At the r²SCAN level, Mg2AlTaO6 (R3, no. 146) shows a crystallographic density D_x of 5.74 g/cm³, an energy above the lowest-energy combination of other phases of 34 meV atom⁻¹ and an E_coh of 6.33 eV/atom.

According to r²SCAN+rVV10, Ag2Pd3Se4 (P21/c) has a crystallographic density D_x of 8.22 g/cm³, an energy above the lowest-energy combination of other phases of -21 meV atom⁻¹ and an E_coh of 3.70 eV/atom.

At the r²SCAN+rVV10 level, PtPoO4 (C2/m) shows a crystallographic density D_x of 9.17 g/cm³, an energy above the lowest-energy combination of other phases of 155 meV atom⁻¹ and an E_coh of 4.09 eV/atom.

At the r²SCAN+U level, CoF3 (C2/m, no. 12) shows a crystallographic density D_x of 2.90 g/cm³. Measurements on CoF3 (phase not stated) find a density of 3.88 g/cm³ (hexagonal crystals).

At the r²SCAN+rVV10 level, CsCuMg2Se3 (P42/mmc, no. 131) shows a crystallographic density D_x of 4.32 g/cm³, an energy above the lowest-energy combination of other phases of 105 meV atom⁻¹ and an E_coh of 3.51 eV/atom.

According to r²SCAN, cristobalite-type GeO2 (P41212, no. 92) has a crystallographic density D_x of 3.94 g/cm³, an energy above the lowest-energy combination of other phases of 72 meV atom⁻¹ and an E_coh of 4.93 eV/atom. Measurements on GeO2 (phase not stated) find a density of 4.228 g/cm³ (given as specific gravity) and a cohesive energy of 5.01 eV per atom (heats of formation).

According to r²SCAN+rVV10, Ba2P7Te (C2/m, no. 12) has a crystallographic density D_x of 3.79 g/cm³, an energy above the lowest-energy combination of other phases of 78 meV atom⁻¹ and an E_coh of 3.89 eV/atom.

At the r²SCAN level, PdF2 (P-1, no. 2) shows a crystallographic density D_x of 5.24 g/cm³, an energy above the lowest-energy combination of other phases of 75 meV atom⁻¹ and an E_coh of 3.29 eV/atom. As measured, PdF2 (phase not stated) has a cohesive energy of 3.46 eV per atom (heats of formation). As measured, PdF2 (tetragonal, P42/mnm) has a density of 5.76 g/cm³ (298 K).

According to r²SCAN, ScNiSi (C2/m, no. 12) has a crystallographic density D_x of 4.92 g/cm³, an energy above the lowest-energy combination of other phases of 93 meV atom⁻¹, an E_coh of 5.27 eV/atom and a density of states at the Fermi level of 0.42 per eV per atom.

According to r²SCAN, LaPt2Al2 (P4/nmm, no. 129) has a crystallographic density D_x of 9.93 g/cm³, an energy above the lowest-energy combination of other phases of 13 meV atom⁻¹, an E_coh of 5.69 eV/atom and a density of states at the Fermi level of 0.75 per eV per atom.

According to PBE, Rb2AgVO4 (Fddd, no. 70) has a crystallographic density D_x of 3.76 g/cm³, an energy above the lowest-energy combination of other phases of 110 meV atom⁻¹ and an E_coh of 4.50 eV/atom.

At the r²SCAN level, ilmenite-type NaMnCl3 shows a crystallographic density D_x of 2.64 g/cm³, an energy above the lowest-energy combination of other phases of 4 meV atom⁻¹ and an E_coh of 3.45 eV/atom. Experimentally, it has a density of 2.62 g/cm³ (ilmenite type, 293 K, immersion in toluene).

At the r²SCAN level, TiV2O3 (P4/mmm, no. 123) shows a crystallographic density D_x of 5.27 g/cm³, an energy above the lowest-energy combination of other phases of 111 meV atom⁻¹, an E_coh of 6.14 eV/atom and a density of states at the Fermi level of 0.18 per eV per atom.

At the r²SCAN level, K2TcO4 (I4/mmm) shows a crystallographic density D_x of 3.93 g/cm³, an energy above the lowest-energy combination of other phases of 79 meV atom⁻¹ and an E_coh of 4.53 eV/atom.

At the r²SCAN level, AgMn2BS4 (Pmn21, no. 31) shows a crystallographic density D_x of 3.94 g/cm³, an energy above the lowest-energy combination of other phases of 12 meV atom⁻¹ and an E_coh of 4.15 eV/atom.

According to r²SCAN+U, MgVP2O7 (C2, no. 5) has a crystallographic density D_x of 3.44 g/cm³ and an energy above the lowest-energy combination of other phases of 18 meV atom⁻¹.

At the r²SCAN+U level, MnTi3O6 (C2/c) shows a crystallographic density D_x of 4.43 g/cm³ and an energy above the lowest-energy combination of other phases of 29 meV atom⁻¹.

According to r²SCAN+rVV10, Cs3Ni2O4 (Cmcm) has a crystallographic density D_x of 5.59 g/cm³, an energy above the lowest-energy combination of other phases of -7 meV atom⁻¹, an E_coh of 4.02 eV/atom and a density of states at the Fermi level of 0.42 per eV per atom.

At the r²SCAN+U+rVV10 level, Zn3MnO4 (R3m, no. 160) shows a crystallographic density D_x of 5.44 g/cm³ and an energy above the lowest-energy combination of other phases of 23 meV atom⁻¹.

At the r²SCAN+U level, LiPdCrF6 (P42nm, no. 102) shows a crystallographic density D_x of 4.41 g/cm³ and an energy above the lowest-energy combination of other phases of -3 meV atom⁻¹.

At the r²SCAN level, BaFeSi (P63/mmc, no. 194) shows a crystallographic density D_x of 4.64 g/cm³, an energy above the lowest-energy combination of other phases of 263 meV atom⁻¹ and an E_coh of 3.89 eV/atom.

At the r²SCAN+rVV10 level, K2Ge2TeO8 (C2/m, no. 12) shows a crystallographic density D_x of 4.42 g/cm³, an energy above the lowest-energy combination of other phases of 120 meV atom⁻¹ and an E_coh of 4.36 eV/atom.

According to PBE, Cr3C2 (Cmcm, no. 63) has a crystallographic density D_x of 6.69 g/cm³, an E_coh of 5.70 eV/atom and a density of states at the Fermi level of 0.71 per eV per atom. In experiments on Cr3C2 (Pnma), the density is 6.7 g/cm³ (298 K). In experiments on Cr3C2 (orthorhombic, Pnma), the cohesive energy is 5.67 eV per atom (atomization energy from thermochemical data at 298 K).

According to PBE, Rb2LiAlSb2 (Ibam, no. 72) has a crystallographic density D_x of 3.75 g/cm³, an energy above the lowest-energy combination of other phases of -99 meV atom⁻¹ and an E_coh of 2.51 eV/atom.

At the r²SCAN level, ScCrFeSi2 (P42/mmc, no. 131) shows a crystallographic density D_x of 4.70 g/cm³, an energy above the lowest-energy combination of other phases of 38 meV atom⁻¹, an E_coh of 4.78 eV/atom and a density of states at the Fermi level of 0.41 per eV per atom.

At the r²SCAN+rVV10 level, CaRu2P2 (I4/mmm, no. 139) shows a crystallographic density D_x of 6.35 g/cm³, an energy above the lowest-energy combination of other phases of -155 meV atom⁻¹, an E_coh of 5.56 eV/atom and a density of states at the Fermi level of 0.25 per eV per atom.

At the r²SCAN level, BeSiO3 (C2/c, no. 15) shows a crystallographic density D_x of 2.84 g/cm³, an energy above the lowest-energy combination of other phases of 67 meV atom⁻¹ and an E_coh of 6.35 eV/atom.

At the PBE level, MnNiGe (P4/nmm) shows a crystallographic density D_x of 7.82 g/cm³, an energy above the lowest-energy combination of other phases of 28 meV atom⁻¹, an E_coh of 4.34 eV/atom and a density of states at the Fermi level of 0.29 per eV per atom.

According to r²SCAN+U, MgMn2Fe3O8 (Cm) has a crystallographic density D_x of 4.66 g/cm³ and an energy above the lowest-energy combination of other phases of 53 meV atom⁻¹.

According to r²SCAN+U, FrFeMo2O8 (C2/m) has a crystallographic density D_x of 4.26 g/cm³ and an energy above the lowest-energy combination of other phases of -14 meV atom⁻¹.

At the PBE level, Re3O8 (P2/m, no. 10) (no spin) shows a crystallographic density D_x of 7.94 g/cm³, an E_coh of 5.96 eV/atom and a density of states at the Fermi level of 0.27 per eV per atom.

According to r²SCAN, NaCaCu2P2 (P63/mmc, no. 194) has a crystallographic density D_x of 3.74 g/cm³, an energy above the lowest-energy combination of other phases of 19 meV atom⁻¹, an E_coh of 3.64 eV/atom and a density of states at the Fermi level of 0.19 per eV per atom.